First-principles data

Compound & Symmetry & Theory & Result \\
\hline
orthorhombic K$_2$P$_3$ & Fmmm & r2SCAN+rVV10 & average partial charge on potassium by Bader partitioning 0.79 e; average partial charge on phosphorus by Bader partitioning -0.53 e \\
orthorhombic LaIrSb & Pnma & r2SCAN meta-GGA & nearest-neighbour Ir–Sb distance 2.73 angstrom; nearest-neighbour La–Ir distance 3.10 angstrom \\
chalcopyrite copper gallium telluride & - & r2SCAN+rVV10 shifted to the HSE06 gap & calculated E$_{onset}$ − E$_g$ 0.07 eV; lowest photon energy with direct absorption coefficient α$_{dir}$ ≥ 10 μm⁻¹ 2.17 eV; linear absorption coefficient (direct transitions, 589 nm) 7.5 per μm; maximum theoretical PV efficiency for a 0.5-micrometer-thick absorber (direct absorption only) 30.7 % \\
orthorhombic La$_3$ZnIn & Cmcm & r2SCAN meta-GGA & bulk modulus 39 GPa \\
tetragonal La$_2$YIn$_3$ & P4/mmm & r2SCAN meta-GGA & electron occupation of the 5d subshell per lanthanum atom 2.2; band center ε_5d − E$_F$ of occupied La states -1.77 eV; electron occupation of the 4f subshell per lanthanum atom 0.1; band center ε_4f − E$_F$ of occupied La states -1.06 eV; electron occupation of the 4d subshell per yttrium atom 2.1; band center ε_4d − E$_F$ of occupied Y states -2.02 eV \\
LiAc2RuO6 & C2/m & r2SCAN meta-GGA & energy separation to the next valence band of the same spin 0.01 eV \\
tetragonal La$_2$ZnGa$_4$Al$_3$ & P$\bar{4}$m2 & r2SCAN meta-GGA & hyperbolic window width 0.00 eV; average interband dielectric loss factor ε″ over the 800–2500 nm band 45 \\
Sc2MgCSb & P4/mmm & r2SCAN meta-GGA & average interband dielectric loss factor ε″ over the 800–2500 nm band 9.9 \\
cubic TiPtAuAl & F$\bar{4}$3m & r2SCAN meta-GGA & DOS at E$_F$ with SOC 0.60 per eV per atom \\
C18H18N4O10S2 & P-1 & r2SCAN+rVV10 & conduction-band effective mass 3.60 m₀ \\
orthorhombic CaPtIn$_3$ & Pnma & r2SCAN meta-GGA & average volume per atom 23.7 Å3/atom \\
Al4AgRhY2 & Amm2 & r2SCAN meta-GGA & Fermi-level DOS projected onto Y 4d orbitals (per eV per Y atom) 0.69; Fermi-level DOS projected onto Rh 4d orbitals (per eV per Rh atom) 0.31; Fermi-level DOS projected onto Ag 4d orbitals (per eV per Ag atom) 0.045; Fermi-level DOS projected onto Al 3p orbitals (per eV per Al atom) 0.30 \\